Simulation summary

In3Ga2AlN6 in Cm, Hg substituting for Ga (site 1 of 2), 1 in 6; r2SCAN; lattice constant a: 12.48 Å; lattice constant b: 3.374 Å; lattice constant c: 7.987 Å; mean distance from the doped site to its 4 nearest neighbours: 2.255 Å; change in volume per atom: 2.253 %
trigonal NbSi<sub>5</sub>C<sub>6</sub> in P3m1, no. 156, substitutional B on the C site (site 4 of 6), 1 of 24 replaced; r2SCAN; substitution energy: 2.03 eV
Pt2Ni3 in C2/m; PET-OMat-S (machine-learned potential); volume: 12.9 Å³ per atom
Ge3Si3N8 in R3, neutral Ge vacancy, 28-atom cell; HSEsol; calculated widest gap near the Fermi level: 2.213 eV; calculated gap between filled and empty levels: 1.259 eV; net spin moment of the cell: 4 μB; largest spin moment on one atom: 0.577 μB